Calculated properties

Task: estimate the HSE result for Na₅H₇Se₄O₁₈ (P1̄, no. 2).
Answer: electronic part of the relative permittivity (εel) 2.37, index of refraction (n) 1.54, birefringence δ 0.061, sub-gap reflectivity R 0.045 and αe 29.9 Å³ per formula unit

Task: estimate the r2SCAN+SOC result for electrons as charge carriers in Ba₂MgB₆O₁₂ (R3̄, no. 148).
Answer: peak relaxation-time-normalized power factor at 300 K 6.3 ×10¹⁰ W/(m K² s), peak relaxation-time-normalized power factor at 600 K 14 ×10¹⁰ W/(m K² s) and peak relaxation-time-normalized power factor at 900 K 21 ×10¹⁰ W/(m K² s)

Q: What does r²SCAN give for Li₃TaO₄ (lithium tantalum oxide) (P2/c, no. 13) (remark: without LO-TO splitting)?
A: The highest phonon wavenumber at q = 0 (without LO–TO splitting) is 798 cm-1.

Task: estimate the r²SCAN result for TmCuB5O10 (Ibam) (at 300 K).
Answer: v_median of heat carriers along the axis of largest κ 2.9 km s⁻¹ and τ_median of heat carriers along the axis of largest κ 4.3 ps

Task: estimate the r²SCAN result for the Bi 4f core level of BiTi₈O₇ (bismuth titanium oxide) (Cmmm, no. 65) (reference: bismuth, in space group 166).
Answer: core-level binding energy referenced to the Fermi level 157.31 eV, core-level shift 0.31 eV, core-level shift excluding final-state screening 0.47 eV and core-level shift due to final-state effects -0.16 eV

Q: What does HSE06+SOC give for hole transport in phase III Na₂SO₄?
A: The peak relaxation-time-normalized power factor at 300 K is 7.3 ×10¹⁰ W/(m K² s), the peak relaxation-time-normalized power factor at 600 K is 15 ×10¹⁰ W/(m K² s) and the peak relaxation-time-normalized power factor at 900 K is 18 ×10¹⁰ W/(m K² s).

Q: What does r2SCAN and r2SCAN+rVV10 give for CuAlSnSe₄ (copper aluminum tin selenide) (I4̄, no. 82) (remark: signs depend on the cell's orientation)?
A: The r41^ion is -1.07 pm/V, the r63^ion is -0.23 pm/V, the r51^ion is -0.31 pm/V and the r13^ion is 0.21 pm/V.

Task: estimate the r2SCAN+SOC result for CsAg₃S₂ (cesium silver sulfide) (C2/m, no. 12) (remark: The undoped crystal's own electrons and holes change the coefficient by 10 μV/K or more up to 10¹⁸ per cm³ at 600 K and up to 10¹⁹ at 900 K, and the second set's often at heavier doping and lower temperature too. Those values, of which some even have their sign reversed, hang on the gap, and on giving electrons and holes the same relaxation time. r2SCAN usually makes a gap too narrow. HSE06 gives these bands a gap of 1.31 eV).
Answer: undoped Seebeck coefficient at 600 K -321 μV/K and undoped Seebeck coefficient at 900 K -219 μV/K

Task: estimate the r2SCAN+U result for Ni₂MnGeO₆ (R3, no. 146) (600 K).
Answer: frequency below which phonons contribute 50% of κL in 100 nm grains 117 cm-1 and frequency below which phonons contribute 90% of κL in 100 nm grains 258 cm-1

Q: What does r²SCAN give for Rh2Si (Pnma)?
A: The ρ (I ∥ a) at 300 K is 60 micro-ohm cm, the b-axis resistivity at 300 K is 63 micro-ohm cm and the ρ (I ∥ c) at 300 K is 42 micro-ohm cm.

Task: estimate the HSE06+SOC result for electrons as charge carriers in LaSiP₃ (P2₁/c, no. 14).
Answer: Seebeck coefficient α for a doping density of 1e+18/cm³ at 900 K -623 μV/K, Seebeck coefficient α for a doping density of 1e+19/cm³ at 900 K -432 μV/K, Seebeck coefficient α for a doping density of 1e+20/cm³ at 900 K -255 μV/K and Seebeck coefficient α for a doping density of 1e+21/cm³ at 900 K -128 μV/K

Q: What does HSE06+SOC give for electrons as charge carriers in LaBiO₄ (lanthanum bismuth oxide) (I4₁/a, no. 88)?
A: The Seebeck coefficient α for a doping density of 1e+18/cm³ at 300 K is -404 μV/K, the Seebeck coefficient α for a doping density of 1e+19/cm³ at 300 K is -213 μV/K and the Seebeck coefficient α for a doping density of 1e+20/cm³ at 300 K is -70 μV/K.